Simulation summary

cubic Al2Ca3Si3O12 (#230) was studied in PBE+D3, where its optical dielectric constant equals 3.24.

In the lab, AlAs (F-43m) shows an electronic permittivity of 8.16 (sphalerite, extrapolated to high frequency). zinc-blende AlAs (F-43m) was studied in DFT-LDA, where its optical dielectric constant equals 9.44.

As measured, PbS (Fm-3m) has an electronic permittivity of 17.9 (298 K). Within B3LYP, B1 PbS is found to have an optical dielectric constant of 11.8.

Experimentally, ZnO (P63mc) has an electronic permittivity of 3.72. Within r2SCANh, zincite (ZnO) is found to have an optical dielectric constant of 3.91.

In the lab, KBr (Fm-3m) shows an electronic permittivity of 2.34. rock-salt KBr (Fm-3m) was studied in DFT (PBEsol), where its optical dielectric constant equals 2.62.

When EuS (Fm-3m) is measured, the electronic permittivity is 4.7 (rocksalt, single crystal, 298 K, reflectivity). rock-salt EuS (Fm-3m) was studied in B3LYP, where its optical dielectric constant equals 5.60.

Measurements on Sb2Se3 (Pnma) find an electronic permittivity of 14.5 (Sb2S3 type, single crystal, in the basal plane, 90 K, infrared reflectivity). orthorhombic Sb2Se3 (#62) was studied in DFT (PBEsol), where its optical dielectric constant equals 21.4.

Experiment gives GaCuS2 (I-42d) an electronic permittivity of 6.15 (chalcopyrite). Within DFT (PBEsol), chalcopyrite GaCuS2 (using the r²SCAN-relaxed structure) (remark: on the structure from r²SCAN) is found to have an optical dielectric constant of 8.73.

In the lab, CuCl (F-43m) shows an electronic permittivity of 3.7. zinc-blende CuCl (F-43m) (on the r2SCAN structure) was studied in DFT (PBEsol) (remark: on the structure from r²SCAN), where its optical dielectric constant equals 5.65.

Within RPBE, zincospiroffite (Zn2Te3O8) (remark: it relaxed far from the starting structure) is found to have an optical dielectric constant of 3.49.

In the lab, WPbO4 (I41/a) shows an electronic permittivity of 4.3 (single crystal, in the basal plane, 293 K, infrared reflectivity oscillator fit). scheelite-type WPbO4 was studied in DFT-LDA, where its optical dielectric constant equals 5.28.

Experimentally, Ga5Y3O12 (Ia-3d) has an electronic permittivity of 3.72 (garnet). Within r2SCANh, yttrium gallium garnet (Ga5Y3O12) is found to have an optical dielectric constant of 3.68.